DFT results

Calculations on the reaction SiH2CH3* → SiH(CH3)* + H* (decomposition of an adsorbed fragment; the group's H moves to a surface Ge atom that is three or more bonds from its site, and its Si atom bonds to a surface Ge atom that is two bonds from its site) at the two atoms of one dimer (Ge-SiH2CH3 and Ge-H) on otherwise bare Si(001)-2×1 with a single-atomic-layer Ge termination (cell cross-section 2.36 nm² parallel to the surface) with rev-vdW-DF2//r²SCAN+rVV10 (remark: r2SCAN+rVV10 missed its lab check on barriers; a state with two lone dangling bonds may have a lower, spin-polarized form; the saddle may be that of another motion) yield an activation energy Ea of 1.41 eV and an energy barrier of the reverse step of 0.96 eV.